We ran HSE06 hybrid DFT on TiVMo2N4 (titanium vanadium molybdenum nitride) (space group No. 10) and found that its density of states within about 0.4 eV of the Fermi energy is 0.318 states/eV per atom.
We ran HSE06 hybrid DFT on a neutral Ir vacancy (site 2 of 3) in Ta3Ir5 (space group Cmmm) (32-atom cell) and found that its density of states within about 0.4 eV of the Fermi energy is 0.463 states/eV per atom.
When a lead dopant on a germanium site (Pb_Ge) in L12 Fe3Ge (substitution level 1/8) is calculated with DFT-LDA, the density of states within about 0.4 eV of the Fermi energy is 1.139 states/eV per atom, the spin polarization P close to the Fermi level is -57.06 %, the total spin magnetic moment of the cell is 50.14 Bohr magnetons and the maximum site-projected spin moment is 2.123 Bohr magnetons.
When a neutral tantalum vacancy (V_Ta) (next to 3 Al, 12 Cr and 1 Ta) in intermetallic HfTa2Cr8Al (space group No. 156) (cell size N_atoms = 36) is calculated with LAK, the density of states within about 0.4 eV of the Fermi energy is 0.809 states/eV per atom.